Calculated properties

p(2×2) asymmetric-dimer phase of bare Si(100), band of the antisymmetric Si-C stretch of CH3 bonded to Si (mixed with the rock of CH3 bonded to Si; the higher in wavenumber of 2 such; one mode per cell) at the reacting site after the step SiMe3Cl → SiMe3* + Cl*, 1.2 nm² surface cell / r2SCAN+rVV10 (remark: the product may have lower forms) / harmonic frequency 744 cm^-1
layered hexagonal (held flat) GaN with Li on 2.08% of the cation sites and Ti on 4.17% of the cation sites, stress-free, one quasi-random Ga45Ti2LiN48 cell / r2SCAN+rVV10 / cell volume normalized per cation site 22.18 Å^3 / ratio of the c to the a lattice parameter 1.415
substitutional F on the O site in amorphous In-Zn-O (In:Zn = 1:5), O site initially coordinated by four Zn (1.93, 1.99, 2.04, 2.07 Å), Fermi level at the CBM, chemical potentials from ½F2 and ½O2 / r²SCAN (remark: a learned potential made the glass; not checked against measurements; one site in one model) / ΔEf (charge +1) -1.98 eV
added fluorine atom in amorphous TaC, single cell, highest saddle of the easiest percolating path, neighbours Ta 1.97, Ta 2.12, C 2.15 Å, no ZPE / RPBE on rescaled r2SCAN geometries (remark: not checked against measurements; a site's energy may be too low, if the glass itself settled; a most stable site has a host atom moved to another place, and a lower one may have been missed; an unconverged hop may be higher; for H in metallic glasses such barriers are mostly above the measured ones; a learned potential made the glass) / diffusion activation energy ED 3.43 eV
gaseous B2Cl4, name: diboron tetrachloride / binary-encounter-Bethe (BEB) theory on Hartree-Fock orbitals with an ωB97M-V threshold (remark: this method missed its lab check) / maximum total electron ionization cross section σ_max 14.9 Å²
In-Ga-Zn oxide (amorphous, 3:1:1 metal atomic ratio), O atom (bonded to 2 In and 1 Ga; 2.72 Å from the defect) at an O vacancy with one H 2.8 Å away (charge -1; as H on metal; the missing O was bonded to 3 In and 1 Ga; the metals nearest to the vacant site are Ga at 1.4 Å, In at 2.0 Å, In at 2.5 Å, In at 3.6 Å and Ga at 3.9 Å) / HSE06 on r2SCAN geometries (remark: such values missed their lab check; a learned potential made the glass; metals trap two of the electrons, and in HSE06 such forms are almost never as stable as charge +1) / C_Q(¹⁷O) 3.84 MHz
silicon carbide [P6_3mc, #186], tungsten replacing silicon at the carbon-core 30° Shockley partial basal dislocation, 4H polytype, Burgers vector 1/3⟨1-100⟩, line along ⟨11-20⟩, glide plane (0001), core structure: glide set, with its core atoms paired along the line, one defect per 12.3 Å of line / r²SCAN (remark: not checked against measurements) / charge transition level ε(+1/0) at the dislocation core, relative to the bulk VBM 1.01 eV / charge transition level ε(0/-1) at the dislocation core, relative to the bulk VBM 1.69 eV / +2/+1 charge-state transition energy in the bulk crystal, away from the dislocation, referenced to the bulk valence band edge 0.76 eV / +1/0 charge-state transition energy in the bulk crystal, away from the dislocation, referenced to the bulk valence band edge 1.34 eV
reaction AlH(Cp)* → AlH* + (Cp)* on Al/Cu-terminated η2-CuAl(001) (axes b < c < a) / RPBE//rev-vdW-DF2 / barrier height from the adsorbed reactant to the transition state 0.44 eV
adsorbed antimony cluster of 5 atoms on single-layer MoTe2, most stable horizontal arrangement / r2SCAN+rVV10 / r_min(Sb-Sb) within the cluster 2.68 Å / minimum distance to surface Te atoms 3.69 Å / net Bader charge of the cluster -0.01 e / ms of the cluster (Hirshfeld, net) 0.8 μB / cluster–support adhesion energy, E_adh (gas-phase cluster fixed in the adsorbed geometry as reference, positive for binding) 1.05 eV
amorphous In-Ga-O with In:Ga = 1:1, O atom (bonded to 2 In and 1 Ga; 3.47 Å from the defect) at an O vacancy holding one H (charge -1; as H on metal; the missing O was bonded to 1 In and 2 Ga; nearest metals Ga at 1.7 Å, In at 2.0 Å, Ga at 3.0 Å, Ga at 3.5 Å and Ga at 3.5 Å) / HSE06 on r2SCAN geometries (remark: such values missed their lab check; a learned potential made the glass; it may ionize in a larger cell; metals trap two of the electrons, and in HSE06 such forms are almost never as stable as charge +1; includes a lasting rearrangement of the glass) / C_Q(¹⁷O) 6.60 MHz
In-Ga-Zn oxide (amorphous, 1:2:1 metal atomic ratio), O atom (bonded to 2 Ga and 1 Zn at 1.85 to 1.97 Å), quenched structure 6, no defects / LAK on r2SCAN geometries (remark: such values missed their lab check; a learned potential made the glass) / C_Q(¹⁷O) 5.15 MHz
bare Al(111) slab, surface Al atom (bonded to 6 Al, and to N of the adsorbate; 0.6 Å above the adsorbate-free surface's top heavy atom; one of 2 alike) beside intact adsorbed Zr(NMe2)4, at a coverage of 0.91/nm² / RPBE ΔSCF on r2SCAN+rVV10 geometries (remark: its lab check passed, but had no case like this) / Al 2p3/2 core-level binding energy relative to EF (calibrated against one experimental peak) 72.96 eV / Al 2p3/2 CLS relative to the substrate component 0.31 eV